DFT results

| crystal | case | functional | remark | result |
|---|---|---|---|---|
| β-Si3N4(0001) with 6.0 F and 6.0 NH per nm² | C atom (bonded to H, O and 2 C) of intact adsorbed AlMe2(OiPr), coverage 0.67 per nm² | r2SCAN ΔSCF on r2SCAN+rVV10 geometries | not checked against measurements; at best metastable, as a reacted form is lower | EB(C 1s) − EB(C 1s of C bonded to H, O and 2 C in gaseous AlMe2(OiPr)) -0.88 eV; initial-state part of the C 1s shift (relative to C bonded to H, O and 2 C in gaseous AlMe2(OiPr)) -0.08 eV; screening contribution to the C 1s CLS vs. C bonded to H, O and 2 C in gas-phase Me2AlOiPr -0.80 eV |
| model 4 of the polar SiO2/4H-SiC interfaces | C atom (bonded to 1 C at 1.65 Å and 3 Si at 1.91 to 1.94 Å; 1.3 Å from the defect's centre; 1.3 Å into the 4H-SiC from the interface at the Si face (0001) of 4H-SiC) at a regular C-C bond with added O (charge 0; 0.5 Å into the 4H-SiC from the interface at the Si face (0001) of 4H-SiC) in a stack | HSE06 ΔSCF | atoms' shifts narrowly missed their lab check; one small model of the interface; a bond of the stack has broken; the named bond stays whole, and another breaks | C 1s core-level shift relative to the same atom in the defect-free structure -0.06 eV |
| Ru(0001)-p(2×2)-O (θ = 1/4, hcp sites) | C atom (in CH3; bonded to 3 H, and to Ru of the surface) of reacted Hf(MeCp)2Me(OMe) (split into C13H17HfO (on O) and CH3 (on Ru)), adsorbed at a surface density of 0.57 × 10¹⁴ per cm² | RPBE ΔSCF on r2SCAN+rVV10 geometries | not checked against measurements; other products may be lower | core-level C 1s binding-energy shift (relative to C bonded to 3 H and Hf in gaseous Hf(MeCp)2Me(OMe), after adding the adsorbate-free surface's work function) -0.47 eV |
| hydroxylated monoclinic HfO2(-111), with 2.3 terminal OH and 2.3 bridging OH per nm² | C atom (bonded to 3 H and N; one of 6 alike) of intact adsorbed ZrCp(NMe2)3, coverage 0.76 per nm² | HSE06 ΔSCF on r2SCAN+rVV10 geometries | not checked against measurements | C 1s core-level shift relative to C bonded to 3 H and N in gas-phase ZrCp(NMe2)3 0.09 eV |
| bare W(110) | C atom (bonded to 3 H and C) of intact adsorbed Si(nPr)Cl3, coverage 0.88 per nm² | r2SCAN ΔSCF on r2SCAN+rVV10 geometries | not checked against measurements; at best metastable, as a reacted form is lower | core-level C 1s binding-energy shift (relative to C bonded to 3 H and C in gaseous Si(nPr)Cl3, after adding the adsorbate-free surface's work function) -1.11 eV; initial-state part of the C 1s shift (relative to C bonded to 3 H and C in gaseous Si(nPr)Cl3, after adding the adsorbate-free surface's work function) 0.73 eV; final-state (screening) part of the C 1s shift (relative to C bonded to 3 H and C in gaseous Si(nPr)Cl3, after adding the adsorbate-free surface's work function) -1.84 eV |
| a-SiO2 with F coverage of 4.1 nm⁻² | C atom (bonded to H, C and N; one of 2 alike) of intact adsorbed 1,3-dimethylimidazol-2-ylidene, adsorbed at a surface density of 0.69 × 10¹⁴ per cm² | r2SCAN ΔSCF on r2SCAN+rVV10 geometries | not checked against measurements; one small patch, and a learned potential made the glass; the surface is metastable, as it has a lower form | core-level C 1s binding-energy shift (relative to C bonded to H, C and N in gaseous IMe) 1.13 eV; initial-state part of the C 1s shift (relative to C bonded to H, C and N in gaseous IMe) 1.84 eV; final-state (screening) part of the C 1s shift (relative to C bonded to H, C and N in gaseous IMe) -0.71 eV |
| Cu(111) (clean surface) | C atom (bonded to 3 H and N; one of 4 alike) of intact adsorbed Zr(NEtMe)4, adsorbed at a surface density of 0.67 × 10¹⁴ per cm² | RPBE ΔSCF on r2SCAN+rVV10 geometries | not checked against measurements | core-level C 1s binding-energy shift (relative to C bonded to 3 H and N in gaseous Zr(NEtMe)4, a mean over 4 such atoms, after adding the adsorbate-free surface's work function) -0.78 eV |
| Ti(0001) (clean surface) | C atom (bonded to 6 Ti of the surface) of reacted Mo(CO)6 (split into C4MoO4 (on Ti), C (on Ti), O (on Ti) and CO (on Ti)), adsorbed at a surface density of 0.84 × 10¹⁴ per cm² | r2SCAN ΔSCF on r2SCAN+rVV10 geometries | not checked against measurements; other products may be lower | C 1s core-level shift (work function of the adsorbate-free surface added) with respect to C bound to O and Mo in gaseous molybdenum hexacarbonyl -7.04 eV; initial-state part of the C 1s shift (relative to C bonded to O and Mo in gaseous hexacarbonylmolybdenum, after adding the adsorbate-free surface's work function) -3.72 eV; final-state (screening) part of the C 1s shift (relative to C bonded to O and Mo in gaseous hexacarbonylmolybdenum, after adding the adsorbate-free surface's work function) -3.32 eV |